DFT results

At the AM05 level, CaMn2O5 [Pmmn] (+2% uniaxial strain along [001]) shows a maximum site-projected spin moment of 2.416 μB. According to rVV10, CH₃SiNO [Pnma, no. 62] has an enthalpy of formation of -0.38 eV per atom. At the WC level, BaGa2B2S7 [R32] shows an enthalpy of formation of -0.71 eV per atom. At the DFT-PBEsol level, Hg4Se3Te [R3m] (on the lattice of Cd4Se3Te) shows a theoretical band gap of 0.00 eV. At the r2SCAN+D3(BJ)-ATM level, C₁₆H₁₀ZnN₄S₄ [C2, no. 5] (-1% biaxial strain in the (010) plane) shows a conduction-band effective mass of 2.67 m0. According to DFT-r2SCAN, silicon(IV) selenide [P2₁/c, no. 14] has a mean Se-site bond distance (CN = 2) of 2.292 Å. According to TASK, Ag₃CrS₄ [P4̄3m, no. 215] has a density of states within about 0.2 eV of the Fermi energy of 0.464 states/eV per atom, a spin polarization near EF of 63.27 % and a maximum site-projected spin moment of 2.204 μB. According to DFT-r2SCAN, AlIn₂YN₄ [C2/m, no. 12] has a crystal density of 6.855 g/cm^3, a mean nearest-neighbour (NN) spacing of 2.217 Å, a cell length a of 10.70 Å, a unit cell dimension b of 3.258 Å, a cell parameter along the c axis of 5.670 Å and a β (conventional cell) of 100.1 deg.